Simulation summary

formula & space group & case & theory & remark & result \\
\hline
GaP & R-3m & -2.4% biaxial strain in the (10-10) plane, other dimensions held & GGA-PBE & - & mean nearest-neighbor separation 2.274 angstrom; distance from gallium to the closest atom in its first coordination shell 2.361 angstrom; maximum first-shell Ga–neighbour separation r_max 2.427 angstrom \\
Al7InN4P4 & Cm & +3% biaxial strain in the (010) plane, other dimensions held & GGA-PBE & - & mean nearest-neighbor separation 2.092 angstrom; distance from phosphorus to the closest atom in its first coordination shell 2.355 angstrom; maximum first-shell P–neighbour separation r_max 2.468 angstrom \\
Fe2PtPdNi4 & Amm2, orthorhombic & -1.5% uniaxial strain along [001], other dimensions held & GGA-PBEsol & - & mean nearest-neighbor separation 2.464 angstrom; distance from iron to the closest atom in its first coordination shell 2.445 angstrom; maximum first-shell Fe–neighbour separation r_max 2.650 angstrom \\
Lu2YAl3O9 & Cmmm, orthorhombic & on the lattice of La2YAl3O9 & GGA-PBE & - & mean nearest-neighbor separation 2.009 angstrom; avg. NN distance at the Lu site (12 neighbors) 2.663 angstrom \\
MnCoFe3Ni3 & P-4m2, tetragonal & on the lattice of MnCoPt3Ni3 & DFT-LDA & doubtful & mean nearest-neighbor separation 2.545 angstrom; avg. NN distance at the Fe site (12 neighbors) 2.568 angstrom \\
Mg2CuZnO4 & P4/mmm, tetragonal & on the lattice of Mg2CdZnO4 & r2SCAN meta-GGA & - & mean nearest-neighbor separation 2.201 angstrom; avg. NN distance at the Cu site (6 neighbors) 2.202 angstrom \\
Al5Ga3Te4Se4 & - & sheet, +1.6% biaxial strain in its plane & GGA-PBEsol & - & mean nearest-neighbor separation 2.532 angstrom; distance between the outermost atomic planes 4.921 angstrom; distance from aluminum to the closest atom in its first coordination shell 2.489 angstrom; maximum first-shell Al–neighbour separation r_max 2.645 angstrom \\
VPtNi & Imm2 & -3.6% biaxial strain in the (010) plane, other dimensions held & GGA-PBE & - & mean nearest-neighbor separation 2.552 angstrom; distance from nickel to the closest atom in its first coordination shell 2.557 angstrom; maximum first-shell Ni–neighbour separation r_max 2.625 angstrom \\
ordered Ge0.5Si2.5N4 & Pm, monoclinic & +3% biaxial strain in the (010) plane, other dimensions held & GGA-PBEsol & - & mean nearest-neighbor separation 1.774 angstrom; distance from germanium to the closest atom in its first coordination shell 1.827 angstrom; maximum first-shell Ge–neighbour separation r_max 1.879 angstrom \\
TiNb2CN2 & Imm2 & +2.25% uniaxial strain along [001], other dimensions held & GGA-PBEsol & - & mean nearest-neighbor separation 2.151 angstrom; distance from niobium to the closest atom in its first coordination shell 2.170 angstrom; maximum first-shell Nb–neighbour separation r_max 2.250 angstrom \\
ordered Ta0.5Nb0.5N & P-6, hexagonal & +1.5% shear strain between [11-20] and [1-100] & GGA-PBEsol & - & mean nearest-neighbor separation 2.072 angstrom; distance from niobium to the closest atom in its first coordination shell 2.037 angstrom; maximum first-shell Nb–neighbour separation r_max 2.173 angstrom \\
Zr4S2SeTe5 & Pm & on the lattice of Mo4S2SeTe5 & rev-vdW-DF2 & - & mean nearest-neighbor separation 2.670 angstrom; avg. NN distance at the Zr site (6 neighbors) 2.770 angstrom \\
InGaCuO4 & R3m, rhombohedral & +1.5% uniaxial strain along [11-20], other dimensions held & GGA-PBE & - & mean nearest-neighbor separation 2.003 angstrom; distance from copper to the closest atom in its first coordination shell 1.998 angstrom; maximum first-shell Cu–neighbour separation r_max 2.153 angstrom \\
MgCd2Zn3O6 & C222 & +4.5% shear strain between [100] and [010] & GGA-PBE & - & mean nearest-neighbor separation 2.038 angstrom; distance from magnesium to the closest atom in its first coordination shell 1.993 angstrom; maximum first-shell Mg–neighbour separation r_max 1.999 angstrom \\
Ge7SiC8 & P3m1 & +1.6% biaxial strain in the (0001) plane, other dimensions held & rev-vdW-DF2 & - & mean nearest-neighbor separation 1.906 angstrom; distance from silicon to the closest atom in its first coordination shell 1.855 angstrom; maximum first-shell Si–neighbour separation r_max 1.909 angstrom \\
Ti3VO8 & Cmmm, orthorhombic & +2.4% biaxial strain in the (100) plane, other dimensions held & GGA-PBEsol & - & mean nearest-neighbor separation 1.950 angstrom; distance from titanium to the closest atom in its first coordination shell 1.956 angstrom; maximum first-shell Ti–neighbour separation r_max 2.045 angstrom \\
ordered TiGe0.5Si1.5 & C2, monoclinic & +0.75% shear strain between [100] and [010] & GGA-PBE & - & mean nearest-neighbor separation 2.569 angstrom; distance from germanium to the closest atom in its first coordination shell 2.573 angstrom; maximum first-shell Ge–neighbour separation r_max 2.839 angstrom \\
ZrGeSiN4 & Cm & - & GGA-PBEsol & doubtful & mean nearest-neighbor separation 1.858 angstrom; a-axis lattice constant 10.39 angstrom \\
ordered PdGe0.125Si0.875 & Cm, monoclinic & on the lattice of Ni8GeSi7 & GGA-PBEsol & - & mean nearest-neighbor separation 2.315 angstrom; avg. NN distance at the Pd site (10 neighbors) 2.478 angstrom \\
Ga4Al2P3Sb3 & P-4m2, tetragonal & +2.4% uniaxial strain along [110], other dimensions held & GGA-PBE & - & mean nearest-neighbor separation 2.515 angstrom; distance from aluminum to the closest atom in its first coordination shell 2.460 angstrom; maximum first-shell Al–neighbour separation r_max 2.656 angstrom \\
ordered RuGe0.5Si0.5 & P21, monoclinic & +1.5% biaxial strain in the (001) plane, other dimensions held & GGA-PBEsol & - & mean nearest-neighbor separation 2.422 angstrom; distance from germanium to the closest atom in its first coordination shell 2.441 angstrom; maximum first-shell Ge–neighbour separation r_max 3.018 angstrom \\
PdNiSi2 & P21/m, monoclinic & +1.5% biaxial strain in the (001) plane, other dimensions held & GGA-PBEsol & - & mean nearest-neighbor separation 2.347 angstrom; distance from palladium to the closest atom in its first coordination shell 2.447 angstrom; maximum first-shell Pd–neighbour separation r_max 2.855 angstrom \\
pyrite-type PdSe2 & - & -2.4% uniaxial strain along [110], other dimensions held & GGA-PBEsol & - & mean nearest-neighbor separation 2.490 angstrom; distance from palladium to the closest atom in its first coordination shell 2.528 angstrom; maximum first-shell Pd–neighbour separation r_max 2.561 angstrom \\
B4N3As & C2/m & on the lattice of B4N3P & rVV10 & - & mean nearest-neighbor separation 1.528 angstrom; avg. NN distance at the As site (3 neighbors) 2.030 angstrom \\
Al6N3P2As & P3m1, trigonal & on the lattice of Ga6N3P2As & r2SCAN meta-GGA & - & mean nearest-neighbor separation 2.066 angstrom; avg. 1NN shell distance (Al site) 2.133 angstrom \\
Al2TeSe & R3m & on the lattice of Ga2TeSe & PBE+D3(BJ) & - & mean nearest-neighbor separation 2.550 angstrom; avg. NN distance at the Al site (4 neighbors) 2.566 angstrom \\
MgGe2O3 & - & sheet & DFT-LDA & - & mean nearest-neighbor separation 1.960 angstrom; distance between the outermost atomic planes 1.973 angstrom; a-axis lattice constant 5.212 angstrom; cell parameter along the b axis 15.54 angstrom; avg. NN distance at the Ge site (4 neighbors) 2.061 angstrom \\
BaHfN2 & R3m, rhombohedral & on the lattice of BaHfO2 & GGA-PBEsol & - & mean nearest-neighbor separation 2.135 angstrom; avg. 1NN shell distance (N site) 2.117 angstrom \\
Pb2LaNbO6 & C2/m, monoclinic & on the lattice of Ba2LaNbO6 & GGA-PBE & - & mean nearest-neighbor separation 2.180 angstrom; avg. NN distance at the Pb site (5 neighbors) 2.638 angstrom \\
Fe3NiC4 & Cm, monoclinic & on the lattice of Fe3NiB4 & GGA-PBE & - & mean nearest-neighbor separation 1.929 angstrom; avg. 1NN shell distance (C site) 2.057 angstrom \\
In2Al2P3As & Pm, monoclinic & on the lattice of In2Al2P3Sb & GGA-PBEsol & - & mean nearest-neighbor separation 2.481 angstrom; avg. NN distance at the As site (4 neighbors) 2.571 angstrom \\
ScYN2 & P3m1, trigonal & on the lattice of ScInN2 & GGA-PBE & - & mean nearest-neighbor separation 2.293 angstrom; avg. NN distance at the Y site (6 neighbors) 2.354 angstrom \\